Cu₅Co (P2/m) / hybrid DFT (HSE06) / volume 12.1 Å³/atom
InNiRuSc (F-43m) / BLYP / volume 16.9 Å³/atom